{"formula": "gas-phase reaction [BeI2]2 → 2 BeI2", "xc": "a collision-limit estimate on r²SCAN-D4//PBE0-D3(BJ)", "remark": "not checked against measurements", "log10 k∞ (s⁻¹), upper bound, 200 °C": 7.4, "log10 k∞ (s⁻¹), upper bound, 300 °C": 9.2, "log10 k∞ (s⁻¹), upper bound, 400 °C": 10.5}
{"formula": "the gas-phase reaction Cr(iPr-amd)3 → Cr(iPr-amd)2 + iPr-amd", "case": "iPr-amd: N,N'-diisopropylacetamidinato", "xc": "a collision-limit estimate on ωB97M-V//PBE0-D3(BJ)", "remark": "not checked against measurements", "log10 k∞ (s⁻¹), upper bound, 200 °C": -10.5, "log10 k∞ (s⁻¹), upper bound, 300 °C": -4.8, "log10 k∞ (s⁻¹), upper bound, 400 °C": -0.7}
{"formula": "the gas-phase reaction Sn(OEt)2 → Sn(OEt) + OEt", "xc": "a collision-limit estimate on CCSD(T)//PBE0-D3(BJ)", "remark": "not checked against measurements", "log10 k∞ (s⁻¹), upper bound, 200 °C": -18.7, "log10 k∞ (s⁻¹), upper bound, 300 °C": -12.0, "log10 k∞ (s⁻¹), upper bound, 400 °C": -7.2}
{"formula": "gas-phase reaction FeF2 → FeF + F", "xc": "a collision-limit estimate on r²SCAN-D4//PBE0-D3(BJ)", "remark": "not checked against measurements; a ground state's spin is unsure", "log10 k∞ (s⁻¹), upper bound, 200 °C": -44.8, "log10 k∞ (s⁻¹), upper bound, 300 °C": -34.0, "log10 k∞ (s⁻¹), upper bound, 400 °C": -26.5}
{"formula": "gas-phase reaction [Zn(CF3)2]2 → 2 Zn(CF3)2", "xc": "a collision-limit estimate on ωB97M(2)//PBE0-D3(BJ)", "remark": "not checked against measurements; the dimer is a loose pair; at the collision or kT/h limit", "log10 k∞ (s⁻¹), upper bound, 300 °C": 13.1}
{"formula": "the gas-phase reaction TeH(NHMe) → TeH + NHMe", "xc": "a collision-limit estimate on CCSD(T)//PBE0-D3(BJ)", "remark": "not checked against measurements; spin-orbit coupling is treated only roughly", "log10 k∞ (s⁻¹), upper bound, 200 °C": -3.3, "log10 k∞ (s⁻¹), upper bound, 300 °C": 0.3, "log10 k∞ (s⁻¹), upper bound, 400 °C": 2.8}
{"formula": "the gas-phase reaction YBr3 → YBr2 + Br", "xc": "a collision-limit estimate on CCSD(T)//PBE0-D3(BJ)", "remark": "not checked against measurements", "log10 k∞ (s⁻¹), upper bound, 200 °C": -32.8, "log10 k∞ (s⁻¹), upper bound, 300 °C": -24.1, "log10 k∞ (s⁻¹), upper bound, 400 °C": -17.9}
{"formula": "gas-phase reaction Zn(acac)2(NHMe2) → Zn(acac)2 + HNMe2", "case": "acac: acetylacetonato", "xc": "a collision-limit estimate on r²SCAN-D4//PBE0-D3(BJ)", "remark": "not checked against measurements; at the collision or kT/h limit", "log10 k∞ (s⁻¹), upper bound, 400 °C": 13.1}
{"formula": "gas-phase reaction AuMe3(PMe3) → AuMe3 + PMe3", "xc": "a collision-limit estimate on ωB97M(2)//PBE0-D3(BJ)", "remark": "not checked against measurements", "log10 k∞ (s⁻¹), upper bound, 200 °C": -1.1, "log10 k∞ (s⁻¹), upper bound, 300 °C": 2.3, "log10 k∞ (s⁻¹), upper bound, 400 °C": 4.7}
{"formula": "gas-phase reaction Mg(nPr)2 → Mg(nPr) + nPr", "xc": "a collision-limit estimate on CCSD(T)//PBE0-D3(BJ)", "remark": "not checked against measurements", "log10 k∞ (s⁻¹), upper bound, 200 °C": -6.9, "log10 k∞ (s⁻¹), upper bound, 300 °C": -2.2, "log10 k∞ (s⁻¹), upper bound, 400 °C": 1.1}
{"formula": "gas-phase reaction ZnCl(OSiH3) → Zn(OSiH3) + Cl", "xc": "a collision-limit estimate on r²SCAN-D4//PBE0-D3(BJ)", "remark": "not checked against measurements", "log10 k∞ (s⁻¹), upper bound, 200 °C": -30.7, "log10 k∞ (s⁻¹), upper bound, 300 °C": -22.4, "log10 k∞ (s⁻¹), upper bound, 400 °C": -16.6}
{"formula": "gas-phase reaction Cr(CO)5(PMe3) → Cr(CO)4(PMe3) + CO", "xc": "a collision-limit estimate on r²SCAN-D4//PBE0-D3(BJ)", "remark": "not checked against measurements", "log10 k∞ (s⁻¹), upper bound, 200 °C": -3.7, "log10 k∞ (s⁻¹), upper bound, 300 °C": 0.1, "log10 k∞ (s⁻¹), upper bound, 400 °C": 2.7}
{"formula": "gas-phase reaction AlI3 → AlI2 + I", "xc": "a collision-limit estimate on r²SCAN-D4//PBE0-D3(BJ)", "remark": "not checked against measurements", "log10 k∞ (s⁻¹), upper bound, 200 °C": -17.0, "log10 k∞ (s⁻¹), upper bound, 300 °C": -11.1, "log10 k∞ (s⁻¹), upper bound, 400 °C": -6.9}
{"formula": "gas-phase reaction InH2Ph → InH2 + Ph", "xc": "a collision-limit estimate on r²SCAN-D4//PBE0-D3(BJ)", "remark": "not checked against measurements", "log10 k∞ (s⁻¹), upper bound, 200 °C": -13.0, "log10 k∞ (s⁻¹), upper bound, 300 °C": -7.6, "log10 k∞ (s⁻¹), upper bound, 400 °C": -3.8}
{"formula": "gas-phase reaction BMe2Et → BMeEt + Me", "xc": "a collision-limit estimate on CCSD(T)//PBE0-D3(BJ)", "remark": "not checked against measurements", "log10 k∞ (s⁻¹), upper bound, 200 °C": -28.4, "log10 k∞ (s⁻¹), upper bound, 300 °C": -20.1, "log10 k∞ (s⁻¹), upper bound, 400 °C": -14.3}
{"formula": "gas-phase reaction SbCl3(NH2Me) → SbCl3 + MeNH2", "xc": "a collision-limit estimate on r²SCAN-D4//PBE0-D3(BJ)", "remark": "not checked against measurements", "log10 k∞ (s⁻¹), upper bound, 200 °C": 11.5, "log10 k∞ (s⁻¹), upper bound, 300 °C": 12.6}
{"formula": "gas-phase reaction TaEtF4 → TaF4 + Et", "xc": "a collision-limit estimate on PBE0-D3(BJ)", "remark": "not checked against measurements", "log10 k∞ (s⁻¹), upper bound, 200 °C": -9.8, "log10 k∞ (s⁻¹), upper bound, 300 °C": -4.7, "log10 k∞ (s⁻¹), upper bound, 400 °C": -1.1}
{"formula": "gas-phase reaction Si(NMe2)2 → Si(NMe2) + NMe2", "xc": "a collision-limit estimate on CCSD(T)//PBE0-D3(BJ)", "remark": "not checked against measurements", "log10 k∞ (s⁻¹), upper bound, 200 °C": -18.7, "log10 k∞ (s⁻¹), upper bound, 300 °C": -12.0, "log10 k∞ (s⁻¹), upper bound, 400 °C": -7.4}
{"formula": "gas-phase reaction GaMe2(SMe) → GaMe2 + SMe", "xc": "a collision-limit estimate on CCSD(T)//PBE0-D3(BJ)", "remark": "not checked against measurements", "log10 k∞ (s⁻¹), upper bound, 200 °C": -20.5, "log10 k∞ (s⁻¹), upper bound, 300 °C": -13.7, "log10 k∞ (s⁻¹), upper bound, 400 °C": -8.9}
{"formula": "the gas-phase reaction Pt(OAc)2 → Pt(OAc) + OAc", "xc": "a collision-limit estimate on r²SCAN-D4//PBE0-D3(BJ)", "remark": "not checked against measurements", "log10 k∞ (s⁻¹), upper bound, 200 °C": -28.4, "log10 k∞ (s⁻¹), upper bound, 300 °C": -19.7, "log10 k∞ (s⁻¹), upper bound, 400 °C": -13.6}
{"formula": "the gas-phase reaction SiF3(NSi2H6) → SiF3 + NSi2H6", "case": "NSi2H6: disilylamido", "xc": "a collision-limit estimate on r²SCAN-D4//PBE0-D3(BJ)", "remark": "not checked against measurements", "log10 k∞ (s⁻¹), upper bound, 200 °C": -33.5, "log10 k∞ (s⁻¹), upper bound, 300 °C": -24.2, "log10 k∞ (s⁻¹), upper bound, 400 °C": -17.7}
{"formula": "gas-phase reaction W(tBu)F5 → WF5 + tBu", "xc": "a collision-limit estimate on ωB97M(2)//PBE0-D3(BJ)", "remark": "not checked against measurements", "log10 k∞ (s⁻¹), upper bound, 200 °C": 0.9, "log10 k∞ (s⁻¹), upper bound, 300 °C": 4.4, "log10 k∞ (s⁻¹), upper bound, 400 °C": 6.8}
{"formula": "gas-phase reaction GaH3(py) → GaH3 + pyridine", "case": "py: pyridine", "xc": "a collision-limit estimate on PBE0-D3(BJ)", "remark": "not checked against measurements", "log10 k∞ (s⁻¹), upper bound, 200 °C": 6.3, "log10 k∞ (s⁻¹), upper bound, 300 °C": 8.1, "log10 k∞ (s⁻¹), upper bound, 400 °C": 9.4}
{"formula": "gas-phase reaction Ir(Me-amd)(chd) → Ir(Me-amd) + chd", "case": "Me-amd: N,N'-dimethylacetamidinato, chd: 1,3-cyclohexadiene", "xc": "a collision-limit estimate on ωB97M(2)//PBE0-D3(BJ)", "remark": "not checked against measurements", "log10 k∞ (s⁻¹), upper bound, 200 °C": -27.9, "log10 k∞ (s⁻¹), upper bound, 300 °C": -19.4, "log10 k∞ (s⁻¹), upper bound, 400 °C": -13.4}
{"formula": "gas-phase reaction Zn(OSiMe3)2 → Zn(OSiMe3) + OSiMe3", "xc": "a collision-limit estimate on r²SCAN-D4//PBE0-D3(BJ)", "remark": "not checked against measurements", "log10 k∞ (s⁻¹), upper bound, 200 °C": -26.0, "log10 k∞ (s⁻¹), upper bound, 300 °C": -18.1, "log10 k∞ (s⁻¹), upper bound, 400 °C": -12.5}
{"formula": "gas-phase reaction SnMe3(NEt2) → SnMe3 + NEt2", "xc": "a collision-limit estimate on PBE0-D3(BJ)", "remark": "not checked against measurements", "log10 k∞ (s⁻¹), upper bound, 200 °C": -7.8, "log10 k∞ (s⁻¹), upper bound, 300 °C": -3.1, "log10 k∞ (s⁻¹), upper bound, 400 °C": 0.3}
{"formula": "gas-phase reaction CoCl2(CO) → CoCl2 + CO", "xc": "a collision-limit estimate on ωB97M-V//PBE0-D3(BJ)", "remark": "not checked against measurements; a ground state's spin is unsure", "log10 k∞ (s⁻¹), upper bound, 200 °C": 12.6}
{"formula": "the gas-phase reaction Ti(NMe2)3(OiPr) → Ti(NMe2)3 + OiPr", "xc": "a collision-limit estimate on ωB97M-V//PBE0-D3(BJ)", "remark": "not checked against measurements; unsure, as CCSD(T) disagrees", "log10 k∞ (s⁻¹), upper bound, 200 °C": -28.3, "log10 k∞ (s⁻¹), upper bound, 300 °C": -19.9, "log10 k∞ (s⁻¹), upper bound, 400 °C": -14.0}
{"formula": "gas-phase reaction Cr(CO)5(NCMe) → Cr(CO)4(NCMe) + CO", "case": "NCMe: acetonitrile", "xc": "a collision-limit estimate on CCSD(T)//PBE0-D3(BJ)", "remark": "not checked against measurements; the program warned about an electronic state", "log10 k∞ (s⁻¹), upper bound, 200 °C": 2.1, "log10 k∞ (s⁻¹), upper bound, 300 °C": 5.0, "log10 k∞ (s⁻¹), upper bound, 400 °C": 7.1}
{"formula": "gas-phase reaction BH2(CF3) → BH2 + CF3", "xc": "a collision-limit estimate on PBE0-D3(BJ)", "remark": "not checked against measurements", "log10 k∞ (s⁻¹), upper bound, 200 °C": -27.5, "log10 k∞ (s⁻¹), upper bound, 300 °C": -19.6, "log10 k∞ (s⁻¹), upper bound, 400 °C": -14.1}
{"formula": "the gas-phase reaction GaH2(NH2) → GaH(NH2) + H", "xc": "a collision-limit estimate on PBE0-D3(BJ)", "remark": "not checked against measurements", "log10 k∞ (s⁻¹), upper bound, 200 °C": -19.3, "log10 k∞ (s⁻¹), upper bound, 300 °C": -12.9, "log10 k∞ (s⁻¹), upper bound, 400 °C": -8.4}
{"formula": "gas-phase reaction Ti(NMe2)3(OiPr) → Ti(NMe2)2(OiPr) + NMe2", "xc": "a collision-limit estimate on CCSD(T)//PBE0-D3(BJ)", "remark": "not checked against measurements", "log10 k∞ (s⁻¹), upper bound, 200 °C": -17.2, "log10 k∞ (s⁻¹), upper bound, 300 °C": -10.7, "log10 k∞ (s⁻¹), upper bound, 400 °C": -6.1}